First-principles data

BaAg2Se2 in P-3m1, on the lattice of SrAg2Se2 by vdW-DF2 => lowest zone-centre optic mode frequency (negative when imaginary) 41.83 1/cm
Ga₄P₃As in No. 156 by DFT-HSE06 => calculated band gap Eg 1.75 eV; vs measured: GaP0.75As0.25 (alloy, F-43m): band gap = 2.12 eV (300 K, indirect, single-crystal epitaxial film, optical measurement)
RbK₃Na₂As₂ in No. 156, ε = -3% along [112̄0], all other strain components zero by N12-SX => calculated lowest direct band-gap energy E_dir 0.698 eV, energy relative to the unstrained structure 4.035 meV atom⁻¹, tension-positive uniaxial stress -1.253 GPa
SiSn in No. 51, under 4 GPa pressure by r²SCAN0 => calculated lowest direct band-gap energy E_dir 1.069 eV
In₅N₂PAs₂ in No. 44 by N12 => ΔHf 0.11 eV per atom
ZrSiO₄ in No. 119 by DD-r²SCANH => calculated lowest direct band-gap energy E_dir 8.924 eV
TiMo₃Se₂Te₆ in No. 156, uniaxial [11̄00] strain of +1% by DFT (LDA) => calculated band gap Eg 0.00 eV
PtCuAl₆ in No. 123 by DFT-PBEsol => B0 118 GPa
defect chalcopyrite ZnAl₂Te₄ by DFT-PBEsol => density 4.986 g cm⁻³, mean nearest-neighbour (NN) spacing 2.638 Å, lattice parameter a 5.966 Å, unit-cell edge length c 11.79 Å, average Zn-site bond length (4 nearest neighbors) 2.647 Å; vs measured: density = 4.95 g/cm³ (defect chalcopyrite, structure assignment uncertain), a = 5.904, c = 12.05 Å (defect chalcopyrite, 298 K, structure uncertain)
Li₂AcBSe₄ in No. 121 by PBEsol+SOC (remark: doubtful: it includes the strain energy of another functional's geometry) => ΔHf -1.15 eV per atom
Rb₂TlNO₄ in No. 44 by HSE06+BSE => ground-state direct-exciton binding energy 0.856 eV, first bright exciton energy EX 3.808 eV, n(589 nm) with excitonic effects 2.055
Zn₄Se₃Te in No. 121 by MACE-MPA-0+D3(BJ) (machine-learned potential) => elastic stiffness c44 35.49 GPa, isotropic Poisson ratio (VRH) 0.323, longitudinal sound velocity vl (polycrystalline) 4.152 km s⁻¹, polycrystalline shear wave velocity 2.123 km s⁻¹, θD from the mean sound velocity 244.9 K
BaLaS₂F in No. 129, +1% equibiaxial strain in (100), other strain components zero by DFT-HSE06 => mean nearest-neighbour (NN) spacing 2.701 Å, shortest La–neighbor distance in the first coordination shell 2.601 Å, maximum distance from La to its first-shell neighbors 2.601 Å
In₄Se₃S₃ in No. 8 by optPBE-vdW => ω_max(Γ) of the simulation cell 276.2 1/cm
LiZrPtIn in No. 216 by DFT-PBEsol => elastic stiffness c44 99.62 GPa, isotropic Poisson ratio (VRH) 0.278, longitudinal sound velocity vl (polycrystalline) 4.760 km s⁻¹, polycrystalline shear wave velocity 2.640 km s⁻¹, θD from the mean sound velocity 341.2 K
6H-PbI₂ in No. 156 by DD-r²SCANH => calculated band gap Eg 3.49 eV; vs measured: PbI2 (P-3m1): band gap = 2.6 eV (300 K)